{"compound": "gallium aluminum arsenide Ga4AlAs5", "space_group": "I-4, no. 82", "system": "lead-on-aluminum substitution, 1 in 4", "method": "DFT (PBEsol)", "remark": "doubtful", "ΔE_sub [eV]": 1.8}
{"compound": "hafnium zirconium nitride HfZr5N6", "space_group": "P-6m2, no. 187", "system": "lead-on-zirconium substitution (site 1 of 3), 1 in 20", "method": "SG4", "remark": "doubtful: it includes the strain energy of another functional's geometry", "ΔE_sub [eV]": 7.1}
{"compound": "indium gallium aluminum arsenide In3GaAl2As6", "space_group": "Pm, no. 6", "system": "zinc-on-aluminum substitution (site 2 of 2), 1 in 4", "method": "r2SCAN meta-GGA", "ΔE_sub [eV]": 1.2}
{"compound": "alpha-zinc orthovanadate", "system": "cobalt-on-zinc substitution (site 1 of 2), 1 in 6", "method": "DFT (PBEsol)", "ΔE_sub [eV]": 1.7}
{"compound": "SnZrS2Se2", "space_group": "P-3m1, no. 164", "system": "antimony-on-tin substitution, 1 in 4", "method": "vdW-DF-cx", "remark": "doubtful: it includes the strain energy of another functional's geometry", "ΔE_sub [eV]": 1.0}
{"compound": "FeCu2SiSe4", "space_group": "Fmm2, no. 42", "system": "gallium-on-silicon substitution, 1 in 4", "method": "DFT (PBEsol)", "ΔE_sub [eV]": -0.4}
{"compound": "SrB2MnO6", "space_group": "R-3, no. 148", "system": "selenium-on-oxygen substitution, 1 in 24", "method": "DFT (PBEsol)", "ΔE_sub [eV]": 4.7}
{"compound": "gamma-trititanium pentoxide", "system": "boron-on-oxygen substitution (site 1 of 3), 1 in 20", "method": "r2SCAN+rVV10", "remark": "doubtful: it includes the strain energy of another functional's geometry", "ΔE_sub [eV]": 6.6}
{"compound": "Y2PdGa", "space_group": "P21/m", "system": "Au substituting for Pd, 1 in 8", "method": "r2SCAN+SOC", "remark": "doubtful: it includes the strain energy of another functional's geometry", "ΔE_sub [eV]": -0.2}
{"compound": "La3CSb", "space_group": "P63/mmc, no. 194", "system": "lead-on-antimony substitution, 1 in 6", "method": "r2SCAN meta-GGA", "ΔE_sub [eV]": 0.9}
{"compound": "L12 Rh3Ta", "system": "bismuth-on-tantalum substitution, 1 in 8", "method": "rMS-RPBEl", "remark": "doubtful: it includes the strain energy of another functional's geometry", "ΔE_sub [eV]": 2.6}
{"compound": "Mg2YPt9", "space_group": "P4/mmm", "system": "In substituting for Mg, 1 in 4", "method": "PET-MAD-S 1.6 (machine-learned potential)", "ΔE_sub [eV]": 0.7}